SrLa2SnO6 (R3) by HSEsol+SOC (remark: doubtful) → hole mass (harmonic mean over directions) 1.521 m_e
ordered KNa0.75Li0.25S0.5Se0.5 (Fmm2) by PET-OMAD-S (machine-learned potential) → shear modulus (Hill average) 13.31 GPa, Young's modulus (Hill average) 33.49 GPa, highest zone-centre vibration of the computed cell 306.2 cm⁻¹, energy of mixing from K2Li2SSe and K2Na2SSe in the P4mm structure 12.25 meV/atom, Poisson's ratio (Hill average) 0.258, longitudinal speed of sound in a polycrystal 4.099 km/s
MoZrCrRu (P4mm) by PBEsol → formation energy -0.06 eV/atom
Ga2Al2BAs5 (R3m), +1.5% biaxial strain in the (10-10) plane, other dimensions held by PET-OMat-S+D3(BJ) (machine-learned potential) (remark: without LO-TO splitting) → highest zone-center phonon frequency 617 cm-1
LuSnSbTe4 (R3m) by HSE06 → mean electron effective mass 0.22 m_e
ordered Ga0.25Al0.75N (Amm2), -1% biaxial strain in the (001) plane by r2SCAN → longest distance from Ga to its first shell of neighbours 1.942 Å, strain normal to the (001) plane 1.051 %
ordered BaSr0.5Ca3.5Zn (I4mm) by PBEsol → elastic constant C33 25.57 GPa, elastic constant C44 13.20 GPa, Poisson's ratio (Hill average) 0.261, longitudinal speed of sound in a polycrystal 3.347 km/s, transverse speed of sound in a polycrystal 1.902 km/s, elastic Debye temperature 187.3 K
SrCuO6I (P312), +1.5% uniaxial strain along [1-100], other dimensions held by PBEsol (remark: doubtful: two programs disagree under PBEsol) → energy relative to the unstrained cell 1.764 meV/atom, uniaxial stress, positive in tension 2.745 GPa
GeAlSbSe (P3m1) by AFQMC → cohesive energy 3.662 eV/atom
KAlS3 (Cmc2_1) by r2SCAN (remark: without LO-TO splitting) → highest zone-center phonon frequency 512 cm-1
SrMgGa4 (P6/mmm) by PBEsol → volume 20.8 Å³/atom
Fe3CoNi2 (Pmmm) by optPBE-vdW → net magnetic moment 1.75 μB/atom
In2AlP2As (I-4m2) by PBEsol → volume 24.4 Å³/atom
MgHgZnCdTe4 (Cm) by PBEsol → volume 32.4 Å³/atom
ordered Sc0.2In0.4Ga0.4N (Imm2) by PBEsol → formation energy -0.52 eV/atom
IrInO4 (P2_1/c) by r2SCAN (remark: without LO-TO splitting) → highest zone-center phonon frequency 705 cm-1
Ti4AuZnC2 (P-6m2) by HISS → calculated band gap 0.00 eV
YSc2In3Se6 (C2/m) by LDA → calculated smallest direct gap 0.685 eV
Be2Zn2TeSe3 (Pm) by r2SCAN → shortest distance from Se to its first shell of neighbours 2.263 Å, longest distance from Se to its first shell of neighbours 2.487 Å
ordered Ba0.5Sr0.5AgP (P-3m1), -2.4% biaxial strain in the (0001) plane by N12 → volume 22.9 Å³/atom
KYS2 (P63/mmc) by r2SCAN → lowest optical phonon at the zone centre (negative if imaginary) 48.32 cm⁻¹, mean lattice thermal conductivity at 300 K 5.200 W/(m K), lattice thermal conductivity across the c axis at 300 K 6.457 W/(m K), lattice thermal conductivity along the c axis at 300 K 2.686 W/(m K), mean lattice thermal conductivity at 300 K with a single isotope of each element 5.240 W/(m K)
Na2ZrBr6 (Fm-3m) by LDA (remark: doubtful: it includes the strain energy of another functional's geometry) → formation energy -1.65 eV/atom
SrCaZn (P4/nmm) by PET-OMat-S (machine-learned potential) → volume 35.4 Å³/atom
WRh (Pmma), +2.4% biaxial strain in the (010) plane by PBEsol (remark: without LO-TO splitting) → highest zone-center phonon frequency 194 cm-1
LaZn4Si3 (P4/mmm) by HSE06 → density of states within about 0.2 eV of the Fermi level 0.186 states/eV per atom
RuNiCuAl3 (P4mm) by PBEsol → elastic constant C33 222.6 GPa, elastic constant C44 110.7 GPa, Drude plasma energy (mean over directions) 5.289 eV, Drude plasma energy (in the basal plane) 5.551 eV, Drude plasma energy (along c) 4.721 eV, resistivity times mean free path, ρλ (mean over directions) 10.89 10⁻¹⁶ Ω m²
ordered Mg0.2Zn0.8Se0.2Te0.8 (Imm2), +1.2% uniaxial strain along [001] by PBEsol (remark: doubtful) → mean electronic relative permittivity 8.049, long-wavelength refractive index (mean over directions) 2.837
CsRb3TeHI (Imm2), +4.5% shear strain between [100] and [010] by PET-MAD-S 1.6 (machine-learned potential) → energy relative to the unstrained cell 1.699 meV/atom, shear stress 0.276 GPa
Pt3S2Se2Te2 (P3m1) by rVV10 → elastic constant C33 44.98 GPa, elastic constant C44 25.60 GPa, Poisson's ratio (Hill average) 0.277
LaAuInGa2 (C2) by SevenNet-0 (machine-learned potential) → volume 22.6 Å³/atom
TiZr2S2Se4 (C2/m), +1.5% biaxial strain in the (010) plane by GFN1-xTB (tight binding) (remark: doubtful: it relaxed to a cell whose proportions differ from the given one's by over 8%) → lowest optical phonon at the zone centre (negative if imaginary) 45.96 cm⁻¹
ordered Ti3ZnAl1.5In0.5 (I4mm) by r2SCAN → volume 16.2 Å³/atom